First-principles data

formula; system; theory; remark; shift of the onset of the O K-edge absorption (relative to the same atom without the defect) [eV]; shift of the centroid of the O K-edge absorption (relative to the same atom without the defect) [eV]
low-density a-InGaZnO4 (ρ = 5.24 g/cm³); "O atom (of a hydroxyl; neighbours Zn at 2.00 Å (which has 4 O), Zn at 2.06 Å (4 O), Zn at 2.11 Å (4 O); H at 0.987 Å; 0.99 Å from the defect) at interstitial H (charge +1; as a hydroxyl; nearest metals Zn at 2.4 Å, Zn at 2.4 Å, Zn at 2.7 Å, In at 2.8 Å and Ga at 2.9 Å)"; LAK with a full core hole on r2SCAN geometries; "such values missed their lab check; a learned potential made the glass; includes a lasting rearrangement of the glass"; 1.91; 1.03
amorphous indium gallium zinc oxide with an atomic ratio of In:Ga:Zn = 1:4:1; "O atom (of a hydroxyl; neighbours Ga at 1.97 Å (which has 5 O), In at 2.15 Å (6 O), Zn at 2.21 Å (5 O); H at 0.997 Å; 1.0 Å from the defect) at interstitial H (charge +1; as a hydroxyl; nearest metals Zn at 2.5 Å, Ga at 2.6 Å, In at 2.6 Å, Ga at 2.8 Å and Ga at 2.8 Å)"; LAK with a full core hole on r2SCAN geometries; "such values missed their lab check; a learned potential made the glass; includes a lasting rearrangement of the glass"; 1.43; 1.01